{"compound": "Co2 Ti2 Zr1", "space_group": "I4/mmm, No. 139", "method": "DFT-r2SCAN", "C11 [GPa]": 218, "C12 [GPa]": 120, "C13 [GPa]": 127, "C33 [GPa]": 213, "C44 [GPa]": 38.8, "C66 [GPa]": 80.1}
{"compound": "SrCa7Mn5Ti3O23", "space_group": "P1", "method": "r²SCAN+U", "C11 [GPa]": 275, "C12 [GPa]": 125, "C13 [GPa]": 110, "C22 [GPa]": 294, "C23 [GPa]": 109, "C33 [GPa]": 261}
{"compound": "La1 Mg1 Ru1", "space_group": "C2/m, No. 12", "method": "DFT-r2SCAN", "C11 [GPa]": 105, "C12 [GPa]": 52.1, "C13 [GPa]": 50.1, "C22 [GPa]": 84.0, "C23 [GPa]": 42.9, "C33 [GPa]": 80.2}
{"compound": "PrBi2O4I", "space_group": "P4/mmm", "method": "DFT-r2SCAN", "C11 [GPa]": 157, "C12 [GPa]": 73.5, "C13 [GPa]": 32.0, "C33 [GPa]": 78.0, "C44 [GPa]": 23.7, "C66 [GPa]": 70.5}
{"compound": "Au1 In1 Sm1", "space_group": "P-62m, No. 189", "method": "DFT-r2SCAN", "C11 [GPa]": 143, "C12 [GPa]": 49.1, "C13 [GPa]": 80.8, "C33 [GPa]": 105, "C44 [GPa]": 54.8}
{"compound": "W2Rh3Pt3", "space_group": "Pm", "method": "DFT-r2SCAN", "C44 [GPa]": 83.4, "C55 [GPa]": 134, "C66 [GPa]": 74.9, "C15 [GPa]": 1.2, "C25 [GPa]": 0.5, "C35 [GPa]": 1.2}
{"compound": "Ag1 Bi1 C2 O6", "space_group": "C2/c, No. 15", "method": "DFT-r2SCAN", "remark": "elastically unstable", "C44 [GPa]": -3.0, "C55 [GPa]": 32.1, "C66 [GPa]": 29.4, "C15 [GPa]": 14.2, "C25 [GPa]": 8.2, "C35 [GPa]": 29.8}
{"compound": "Al1 B1 Cu2 S4", "space_group": "I-4, No. 82", "method": "DFT-r2SCAN", "C11 [GPa]": 144, "C12 [GPa]": 76.8, "C13 [GPa]": 83.5, "C33 [GPa]": 154, "C44 [GPa]": 65.0, "C66 [GPa]": 67.2}
{"compound": "NbNi2Al5", "space_group": "I4/mmm", "method": "DFT-r2SCAN", "C11 [GPa]": 277, "C12 [GPa]": 68.7, "C13 [GPa]": 100, "C33 [GPa]": 246, "C44 [GPa]": 114, "C66 [GPa]": 90.8}
{"compound": "In3 Mg5", "space_group": "Cmmm, No. 65", "method": "DFT-r2SCAN", "C44 [GPa]": 22.1, "C55 [GPa]": 18.6, "C66 [GPa]": 15.1}
{"compound": "Ba8 P1 Pt3", "space_group": "R-3m, No. 166", "method": "r²SCAN+rVV10", "C11 [GPa]": 33.2, "C12 [GPa]": 14.1, "C13 [GPa]": 8.9, "C33 [GPa]": 19.1, "C44 [GPa]": 3.5, "C14 [GPa]": 1.6}
{"compound": "Ag2 Ca1 Ga1 S4", "space_group": "I-42m, No. 121", "method": "DFT-r2SCAN", "C11 [GPa]": 117, "C12 [GPa]": 59.5, "C13 [GPa]": 30.0, "C33 [GPa]": 82.7, "C44 [GPa]": 13.3, "C66 [GPa]": 19.2}
{"compound": "Zr2TeSe2", "space_group": "Immm", "method": "r²SCAN+rVV10", "C11 [GPa]": 111, "C12 [GPa]": 12.7, "C13 [GPa]": 55.3, "C22 [GPa]": 224, "C23 [GPa]": 21.0, "C33 [GPa]": 95.6}
{"compound": "Y3Mg3RhPtCu", "space_group": "P-6", "method": "DFT-r2SCAN", "C11 [GPa]": 106, "C12 [GPa]": 60.7, "C13 [GPa]": 70.3, "C33 [GPa]": 101, "C44 [GPa]": 33.3}
{"compound": "LaSbS3", "space_group": "P21/c", "method": "r²SCAN+rVV10", "C46 [GPa]": -1.4}
{"compound": "C1 Se3 Ta3", "space_group": "R-3, No. 148", "method": "r²SCAN+rVV10", "C15 [GPa]": 4.8}
{"compound": "Ga1 Mg3 Sn4", "space_group": "Pmmm, No. 47", "method": "DFT-r2SCAN", "C11 [GPa]": 69.6, "C12 [GPa]": 42.6, "C13 [GPa]": 40.4, "C22 [GPa]": 60.9, "C23 [GPa]": 52.2, "C33 [GPa]": 59.8}
{"compound": "LiCaSb", "space_group": "Pnma", "method": "DFT-r2SCAN", "C44 [GPa]": 39.2, "C55 [GPa]": 27.1, "C66 [GPa]": 33.7}
{"compound": "Ge4 La12 S28 Sn1", "space_group": "P1, No. 1", "method": "DFT-r2SCAN", "C11 [GPa]": 97.9, "C12 [GPa]": 46.2, "C13 [GPa]": 40.6, "C22 [GPa]": 93.9, "C23 [GPa]": 46.5, "C33 [GPa]": 97.4}
{"compound": "La2 Mo1 O5", "space_group": "P4/m, No. 83", "method": "r²SCAN+U", "C11 [GPa]": 196, "C12 [GPa]": 95.6, "C13 [GPa]": 99.1, "C33 [GPa]": 191, "C44 [GPa]": 46.5, "C66 [GPa]": 63.9}
{"compound": "Hf3 Pt4", "space_group": "R-3, No. 148", "method": "DFT-r2SCAN", "C15 [GPa]": 9.9}
{"compound": "Cs2KFeF6", "space_group": "Fm-3m", "method": "r²SCAN+U", "C11 [GPa]": 77.6, "C12 [GPa]": 21.2, "C44 [GPa]": 15.7}
{"compound": "Cu7 Ni3", "space_group": "C2/m, No. 12", "method": "DFT-r2SCAN", "C44 [GPa]": 106, "C55 [GPa]": 43.1, "C66 [GPa]": 97.0, "C15 [GPa]": 26.4, "C25 [GPa]": 6.1, "C35 [GPa]": -29.8}
{"compound": "La1 Pd4 Sb2", "space_group": "P42/mnm, No. 136", "method": "DFT-r2SCAN", "C11 [GPa]": 146, "C12 [GPa]": 102, "C13 [GPa]": 102, "C33 [GPa]": 180, "C44 [GPa]": 47.3, "C66 [GPa]": 49.1}